formula, symmetry, case, method, remark, result
gaseous GeH3(SH)⁻, -, "doublet, anion of: (sulfanyl)germane", ωB97X-D3(BJ), the ion is at best metastable, minimum center–ligand bond length r(Ge–H) 1.569 angstrom; longest centre–ligand distance r_max(Ge–H) 1.628 angstrom; Ge–S separation 2.646 angstrom; smallest H–Ge–H bond angle 99 deg; largest ∠H–Ge–H 102 deg; smallest ∠(H–Ge–S) 92 deg
"methylated amorphous SiO2 as a model for SiOCH, with 2.8 Si–CH3 nm⁻² and 1.4 OH nm⁻²", -, "reaction O-H* + Ru(C6H6)(chd) → O-Ru(C6H6)(chd·H)* (Ru(C6H6)(chd) = (benzene)(1,3-cyclohexadiene)ruthenium) at a full inhibitor layer of acetic acid (bound by AcOH + OH* → C2H3O2* + H2O; 0.7 per nm²), 1.45 nm² surface unit cell", rev-vdW-DF2//r²SCAN+rVV10, "not checked against measurements; a spectator ligand has slipped on or left its metal; from a constrained structure, not a true saddle; one patch of a glass that a learned potential made; the slab may have a lower form", "ETS relative to the separated reactants 1.59 eV; barrier height measured from the adsorbed state 2.13 eV; ETS(inhibited) − ETS(uninhibited), each at its best site 1.30 eV"
CH2CHCCH2O + O → CHCHCCH2O + OH reaction with all species adsorbed on Ru(10-11), -, -, r²SCAN+rVV10//rev-vdW-DF2, not checked against measurements, "energy change of the surface reaction, each species adsorbed on its own 0.33 eV"
bare (110) face of molybdenum, -, "full inhibitor layer of acetic acid (bound by AcOH → C2H3O* + O* + ½ H2), 3.9 molecules per nm² in a 1.54 nm² surface cell", optB88-vdW//r²SCAN+rVV10, r2SCAN+rVV10 missed its lab check on layers' densities and losses; the first product reacted further, mean ΔE_rxn per molecule -3.25 eV; reaction energy of re-inserting the least stable molecule into the layer -2.69 eV
Ruddlesden–Popper (RP) compound Sr2TiO4, -, "(001) film at -3% biaxial strain, space group Cmce", r²SCAN+rVV10, not checked against measurements, fraction of O character at the top of the valence band 0.96; relative contribution of Ti orbitals to the CB edge 0.95
interstitial O2 in amorphous In-Zn-O (In:Zn = 2:1), -, "at a site beside a void where it rests at charge 0 as a triplet O2 molecule, with O bonded to no metal, and O bonded to Zn at 2.27 Å, Zn at 2.45 Å", HSE06, "a learned potential made the glass; not checked against measurements, and a related check on crystals missed; one site in one model", effective two-electron correlation energy (U_eff) 0.04 eV
the reaction Al(N(CH3)2)Br2* → AlBr2* + N(CH3)2* on Al/Sc-terminated Al3Sc(111), -, -, RPBE//rev-vdW-DF2, this method puts whole depositions too far uphill, "energy change of the surface reaction, each species adsorbed on its own 0.21 eV"
gaseous Mo(CO)5(PMe3)⁻, -, anion of: pentacarbonyl(trimethylphosphine)molybdenum, ωB97M-V//ωB97X-D3(BJ), more diffuse functions might bind the anion more; the ion is at best metastable, ground-state 2S + 1 value 2
a Si dangling bond (backed by three N) near the interface of Si3N4 on the polar faces of GaN, -, "5.1 Å into the amorphous Si3N4 from interface 2, the N face, (000-1), of GaN against Si3N4, total charge 0, reaction: Si-H + H′2 → Si-H′ + HH′", r²SCAN+rVV10, one path at one site in one model; a route with other bond changes is lower; not checked against measurements, energy of the transition state with respect to a lone neutral passivated site and a free H2 molecule 2.99 eV
free-standing 2H-MoTe2 monolayer containing Mo_Te next to V_Te in the opposite Te sublayer, -, -, rev-vdW-DF2, not checked against measurements, "binding energy Eb (neutral defects, positive if bound) 0.77 eV"
zinc blende gallium arsenide, "F-43m, No. 216", "arsenic–gallium divacancy (Vac(As)–Vac(Ga)), charge -1, spin 1/2, about Cs symmetry, nucleus: Ga with 4 As at 2.46 Å, 4.03 Å from the atom with the most spin, mean of 2 alike", PBEsol on HSE06 geometries, this charge is never the stable one; the isotropic part lacks core polarization, Fermi contact term for ⁶⁹Ga 66.2 MHz; ⁶⁹Ga anisotropic hyperfine parameter b (A∥ = a + 2b) 4.00 MHz
dissociation step *AlH(CH3) → *AlH + *CH3 on the (110) facet of IrAl terminated by both Al and Ir, -, -, harmonic transition-state theory on optB88-vdW//rev-vdW-DF2, "the same calculation in rev-vdW-DF2 missed its lab check on barriers; the barrier may be far too high, as the path may not begin at the reactant's lowest pose; an earlier saddle may be higher", "300 °C reverse rate constant per site at unit coverages, log10(k/s⁻¹) 6.3"
an O vacancy near the interface of amorphous SiO2 on amorphous InGaZnO4, -, "1.2 Å into the amorphous InGaZnO4 from interface 2, total charge +1, reaction: H in the O vacancy → the vacancy + H on a nearby anion", r2SCAN, one path at one site in one model; not checked against measurements, forward reaction barrier 1.00 eV
gas-phase reaction GeCl4 + NH3 → GeCl3(NH2) + HCl, -, -, r²SCAN-D4//PBE0-D3(BJ), not checked against measurements; the barrier from the reactants' complex may be much higher, "enthalpy of activation at 298 K (one step, relative to separated reactants) 57.7 kJ/mol"
2H-tungsten disulfide, -, "carbon–hydrogen complex (C(S)–H(i)), 2H polytype, at the measured lattice, charge -1, C3v symmetry, local vibrational mode: the highest of 4, mainly a stretch of C-H", r2SCAN, -, harmonic vibrational frequency 3103 1/cm; harmonic frequency with the defect's H replaced by D 2284 1/cm; harmonic frequency with ¹³C substituted for ¹²C at the defect C atom 3093 1/cm
a-HfO2 (6.7 OH/nm²), -, "reaction PH3 → PH2* + H* (with the H going to the surface's O), in-plane cell area 1.19 nm², pressure of the gas 10 Pa", transition-state theory on rev-vdW-DF2//r²SCAN+rVV10, "this method missed its lab check on sticking probabilities; one patch of a glass that a learned potential made; other bonds change too; the product can fall back, so it assumes a further step that takes 1 s", "log10 of the net rate per site in s⁻¹ at 150 °C, for this reaction in the absence of competing ones -14.9; log10 of the net rate per site in s⁻¹ at 250 °C, for this reaction in the absence of competing ones -14.3; log10 of the net rate per site in s⁻¹ at 350 °C, for this reaction in the absence of competing ones -13.9; log10 of the net rate per site in s⁻¹ at 450 °C, for this reaction in the absence of competing ones -13.6"
single Mo adatom on the Cu(111) surface alloy with 25 at.% Ru in the outermost layer, -, -, PBEsol, the added element's arrangement is assumed, nearest-neighbor Cu distance at the saddle point of the minimum-barrier hop 2.25 angstrom; hTS of the easiest hop (zero at the clean surface's outermost atom) 1.43 angstrom; QTAIM (Bader) charge at the saddle point of the lowest-barrier hop 0.53 e; magnitude of the Hirshfeld atomic spin population N↑ − N↓ of the adatom at the easiest hop's saddle point 0.89 μ_B
CH3NC(CH3)NCH2 on the Sc/Si-terminated ScSi(010) surface (c < a < b setting), -, -, detailed balance with unit sticking on r²SCAN+rVV10//rev-vdW-DF2, the same calculation in rev-vdW-DF2 missed its lab check on binding energies; the program warned about an electronic state, common logarithm of the desorption rate coefficient k_des in s⁻¹ at 200 °C -18.3; common logarithm of the desorption rate coefficient k_des in s⁻¹ at 300 °C -11.9; common logarithm of the desorption rate coefficient k_des in s⁻¹ at 400 °C -7.4
cubic ruthenium aluminide (RuAl), "Pm-3m, No. 221", "W_Al at the (112) APB, shift vector 1/2[11-1], laterally offset from the ideal fault structure", RPBE on r²SCAN geometries, "not checked against measurements; may be too low, as whole planes slid", "segregation energy at the site closest to the fault plane (negative = bound) 0.456 eV; ΔE_seg (most favorable site near the fault, negative = segregation favored) 0.331 eV"
Σ11 (113)[1-10] symmetric tilt grain boundary in rock-salt TiC, -, -, PBEsol + Landauer transport, the same calculation in r2SCAN missed its lab check on pure metals' clean boundaries, area-specific resistance 16.9 fΩ m²; mean probability of electron backscattering at the interface 84.4 %; G/A (Landauer) 0.04999 ×10¹⁵ S/m²
NiI* → Ni* + I* on NiSi(111) (Ni/Si termination), -, -, rev-vdW-DF2, -, "length of the breaking Ni-I bond in the transition state 3.10 angstrom; abs(ν_imag) at the TS, rigid slab 49 1/cm; Q_ads^TS (Bader, net) -0.50 e; ZPE correction to Ea,fwd -0.01 eV"
Ba-alloyed SrTiO3 perovskite with 3 Ba on the Sr sublattice per 4 formula units, -, "lowest arrangement found, (001) film at +3% biaxial strain, space group Pmm2, pseudocubic axes a ≤ b, single domain at 0 K and fixed strain", LDA, "the same calculation in r2SCAN+rVV10 missed its lab check; for one orientation of the dopants; the cell is polar, so this may be a frozen ferroelectric's response; omits the quantum motion that keeps real SrTiO3 non-polar", orientationally averaged static dielectric constant 45.8; total (electronic + ionic) out-of-plane dielectric constant 64.3; a-axis static dielectric constant 36.6; zero-frequency dielectric constant for E ∥ b 36.6; zero-frequency relative permittivity for E ∥ c 64.3
H_i in a-Ga2O3, -, average over samples, r2SCAN, "a learned potential made the glass; the activation energy is too high, to judge by measurements", "effective long-range hopping barrier with the deepest site as energy zero, charge +1 1.35 eV"
the second transition state in the aqueous cleavage of the Si-O bond of SiF3-OSiH3 (a cluster model of SiO2) by HF2⁻, -, "3 further explicit waters, etchant at 1 mol/L, associative path; at this point: Si-F forms and 2 H transfers", ωB97M-V/SMD//B3LYP-D4, -, Wiberg bond order between the central Si and the leaving O 0.63; central Si atomic charge (IAO) 2.03 e; IAO charge q(O) of the leaving atom -1.01 e; Wiberg bond index of the forming Si–F bond 0.07